LiTaO3 (R3c), structure type LiNbO3, shear plane (11-20), shear direction [1-100], other σij = 0 by PBEsol → Cauchy shear stress τ under 1.4% shear deformation 1.25 GPa, Cauchy shear stress τ under 3.5% shear deformation 3.09 GPa, Cauchy shear stress τ under 7% shear deformation 5.99 GPa, Cauchy shear stress τ under 10.5% shear deformation 8.54 GPa, Cauchy shear stress τ under 14% shear deformation 10.5 GPa
gas-phase protolysis Pt(MeCp)(CH3)3 + N2H4 → Pt(NH2NH)(CH3)3 + MeCpH, MeCpH: 1-methylcyclopentadiene by ωB97X-D3(BJ) → d(Pt-C) for the reacting bond of reactant 1 2.31 Å, Mayer bond index for the Pt-C bond that reacts in the first reactant 1.36, Pt Hirshfeld charge (first reactant) 0.49 e, length of the hydrogen–nitrogen bond that reacts in the second reactant 1.02 Å, Mayer bond order of the reacting H-N bond in the second reactant 0.99
amorphous InGaZnO4 (cooled at 3 K/ps), O atom (neighbours Ga at 1.94 Å (which has 5 O), Ga at 1.99 Å (5 O), In at 2.24 Å (5 O), In at 2.30 Å (6 O); 1.74 Å from the defect) at an O vacancy (charge +2; the missing O was bonded to 3 Ga; nearest metals Ga at 1.7 Å, Ga at 2.1 Å, Ga at 2.7 Å, Ga at 2.7 Å and In at 3.3 Å), 1 eV broadening, energy scale calibrated to ZnO's measured peak by LAK with a full core hole on r2SCAN geometries (remark: not checked against measurements; a learned potential made the glass; includes a lasting rearrangement of the glass) → O K-edge absorption cross section at the 1st of 2 peaks 1.22 Mb, O K-edge XAS peak cross-section (peak 2 of 2) 0.79 Mb
polar orthorhombic (Pca21) ZrO2 with Y on 12.5% of the cation sites and compensating vacancies on 3.12% of the O sites, with the dopants filling adjacent cation planes in turn, normal to the polar phase's b axis, zero stress, Zr28Y4O62 supercell, single domain, axis 1 ∥ long axis, axis 3 ∥ P (fluorite reference) by HSE06 (remark: not checked against measurements; the polar phase is strongly distorted) → C11 325 GPa, C22 397 GPa, C33 393 GPa, C23 129 GPa, C13 96 GPa, C12 116 GPa
an isolated pair of neutral Si and Cl atoms, lowest electronic state found, relative to the separate atoms by scalar-relativistic PBE0 (remark: not checked against measurements) → pair interaction energy at an interatomic distance of 0.9 Å 101.5 eV, pair interaction energy at an interatomic distance of 1 Å 68.41 eV, pair interaction energy at an interatomic distance of 1.1 Å 44.18 eV, pair interaction energy at an interatomic distance of 1.2 Å 26.94 eV, pair interaction energy at an interatomic distance of 1.3 Å 15.23 eV, pair interaction energy at an interatomic distance of 1.4 Å 7.520 eV
isolated system of one neutral scandium atom and one neutral tantalum atom, zero of energy at infinitely separated atoms, lowest electronic state obtained by scalar-relativistic CCSD(T) (remark: not checked against measurements; lacks spin-orbit coupling, which matters here) → pair interaction energy at an interatomic distance of 1 Å 134.9 eV, pair interaction energy at an interatomic distance of 1.1 Å 84.90 eV, pair interaction energy at an interatomic distance of 1.2 Å 53.97 eV, pair interaction energy at an interatomic distance of 1.3 Å 33.57 eV, pair interaction energy at an interatomic distance of 1.4 Å 20.25 eV, pair interaction energy at an interatomic distance of 1.5 Å 11.71 eV
reaction Ru(C2H5)Cp(CO)2* + H* → Ru(C2H5)(CO)2* + CpH* on Ru(0001) by RPBE//rev-vdW-DF2 (remark: this method puts whole depositions too far uphill) → reaction energy with each species adsorbed separately -0.70 eV
gaseous Cr(PF3)⁻, sextet, anion of: (trifluorophosphine)chromium by r2SCAN-D4//ωB97X-D3(BJ) (remark: the quartet is spin-contaminated, so the true gap may differ much) → electronic spin-state splitting E_quartet − E_sextet 0.46 eV
β-Si3N4 (P63/m), C on Si's site next to a vacancy of Si, charge 0, spin 1, about C1 symmetry, nucleus: Si with 4 N at 1.70 to 1.84 Å, 3.02 Å from the atom with the most spin by r2SCAN on HSE06 geometries (remark: the ground state is unsure; the isotropic part lacks core polarization) → ²⁹Si Fermi contact term 6.82 MHz, anisotropic part b of the silicon-29 hyperfine interaction (where A∥ = a + 2b) -0.63 MHz
gas-phase dipolar dissociation e⁻ + InBr3(C2H4) → InBr3⁻ + C2H4⁺ + e⁻ by B2GP-PLYP-D3(BJ)//ωB97X-D3(BJ) (remark: not checked against measurements) → thermochemical reaction threshold ΔE(0 K) 8.40 eV
amorphous In-Ga-Zn oxide (In:Ga:Zn = 4:1:1), In atom (bonded to 6 O; to 5 O without the defect; 2.70 Å from the defect) at interstitial H (charge +1; as a hydroxyl; nearest metals In at 2.7 Å, In at 2.8 Å, In at 2.9 Å, In at 3.0 Å and In at 3.1 Å) by r2SCAN (remark: not checked against measurements; a learned potential made the glass; includes a lasting rearrangement of the glass; without the cell's charged background, about 0.2 eV higher per unit of positive charge; with the core hole its sign may differ) → initial-state In 1s core-level shift (CLS) from the mean In binding energy in the defect-free film 0.22 eV, initial-state chemical shift of the In 1s XPS binding energy from the same atom's defect-free value -0.12 eV
hydroxylated α-cristobalite SiO2(101) (4.9 OH/nm², single silanols), etch step (*O)3SiCl + H2O(g) → (*O)2SiCl(OH) + *OH (H2O breaking the Si-O back bond), in-plane cell area of 1.63 nm² by r2SCAN+rVV10 (remark: this method missed its lab check on barriers; a higher saddle may lie on the way) → E(TS) − E(adsorbed reactants) 1.70 eV, relative TS energy (separated reactants = 0) 1.03 eV, reverse activation barrier 1.14 eV
gaseous InH2Cl, name: chlorodihydridoindium by ωB97M-V//ωB97X-D3(BJ) → In 5p AO contribution to the excess-electron MO (optimized anion) 56 %, In 5s AO contribution to the excess-electron MO (optimized anion) 20 %, H 1s AO contribution to the excess-electron MO (optimized anion) 12 %, Cl 3p AO contribution to the excess-electron MO (optimized anion) 6 %, fraction of the relaxed anion's excess-electron orbital outside the occupied free-atom shells 6 %, RMS orbital radius of the additional electron in the relaxed negative ion 2.1 Å
a-InGaZnO (In:Ga:Zn = 2:2:1), Zn atom (bonded to 4 O; 3.22 Å from the defect) at interstitial H (charge -1; as a hydroxyl; nearest metals Ga at 2.3 Å, In at 2.5 Å, In at 2.7 Å, In at 2.9 Å and Zn at 3.2 Å) by r2SCAN (remark: such values missed their lab check; a learned potential made the glass; metals trap two of the electrons, and in HSE06 such forms are almost never as stable as charge +1) → ⁶⁷Zn quadrupole coupling constant (C_Q) 25.0 MHz, electric field gradient asymmetry parameter 0.62
the reactant complex of the gas-phase protolysis MoCl4 + CH3CH(CH3)OH → Mo(CH3CH(CH3)O)Cl3 + HCl, triplet by PW6B95-D3(BJ)//ωB97X-D3(BJ) (remark: not checked against measurements) → relative enthalpy at 298 K (vs. separated reactants) -78.2 kJ mol⁻¹
gaseous SiCl3, name: silicon trichloride by binary-encounter-Bethe (BEB) theory on Hartree-Fock orbitals with an ωB97M-V threshold → maximum of the total ionization cross section σ_ion(E) for electron collisions 11.7 Å²
formation of the neutral complex [Fe(C4H4O6)(H2O)3] from [Fe(H2O)6]²⁺ and C4H4O6²⁻ with release of 3 H2O in aqueous solution, ligand, in any protonation state: L-tartrate by LC-ωPBE-D3(BJ)/SMD//B3LYP-D4 with no outer waters (remark: the same calculation in ωB97M-V/SMD missed its lab check; the method's mean absolute error on like measurements is 8.8 log units) → common logarithm of the equilibrium binding constant at 25 °C 11.0
Si substituting for Ir at the Σ3 (111)[1-10] symmetric tilt grain boundary in CsCl-type IrAl, most stable site, one solute atom per 0.62 nm² by r2SCAN → solute-to-nearest-Ir distance for the Si solute 2.33 Å, solute-to-nearest-Al distance for the Si solute 2.59 Å, Bader charge of the Si solute -0.10 e, Si solute Voronoi volume 15.0 Å3
C (Fd-3m), Pd on C's site, charge +2, no free-carrier scattering, 1e20 defects/cm³ by HSE06 (partly with r2SCAN force constants) + T-matrix and Boltzmann transport (remark: the same calculation in r2SCAN missed its lab check on dopants that give free carriers; from a small supercell, whose images affect the defect strongly) → mean phonon relaxation rate due to defect scattering at 4 THz 12 ns⁻¹, mean phonon relaxation rate due to defect scattering at 6 THz 870 ns⁻¹, mean phonon relaxation rate due to defect scattering at 8 THz 49 ns⁻¹, mean phonon relaxation rate due to defect scattering at 12 THz 38 ns⁻¹, mean phonon relaxation rate due to defect scattering at 16 THz 88 ns⁻¹, mean phonon relaxation rate due to defect scattering at 24 THz 120 ns⁻¹
reaction in water with HF and P(O)(OH)2(OB(OH)2) as reactants and H3PO4 and BF(OH)2 as products, 1 mol dm⁻³ in pure water, undissociated forms, no explicit solvent by PBE0-D3(BJ)/SMD//B3LYP-D4 (remark: ωB97M-V favors borates' fluorination far too much, to judge by measurements; the continuum hydrates HF too weakly) → G(products) − G(reactants) at 25 °C -31.7 kJ mol⁻¹
gas-phase reaction AlH2(Me-amd) → AlH2(CH3NC(CH3)NCH2) + H, Me-amd: N,N'-dimethylacetamidinate by a collision-limit estimate on PBE0-D3(BJ) with Lindemann falloff (remark: not checked against measurements) → common logarithm of an upper bound to k in s⁻¹ at 300 °C, N2 bath gas at 100 Pa -15.4
an isolated pair of neutral H and Ca atoms, lowest electronic state found, spin-unrestricted by scalar-relativistic r2SCAN → 2M_S at R = 0.4 Å 1, 2M_S at R = 0.45 Å 1, 2M_S at R = 0.5 Å 1, 2M_S at R = 0.6 Å 1, 2M_S at R = 0.7 Å 1, 2M_S at R = 0.8 Å 1
dissociation step *MoO(OH) → *MoO + *OH on the (321) facet of Mo by r2SCAN+rVV10//rev-vdW-DF2 (remark: this method puts whole depositions too far uphill) → reaction energy with each species adsorbed separately -0.57 eV
CCHCHCHC adsorbed on Al-terminated Al3Ti(110) by r2SCAN+rVV10//rev-vdW-DF2 (remark: the same calculation in rev-vdW-DF2 missed its lab check) → formation energy w.r.t. CH4(g) + H2(g) 7.04 eV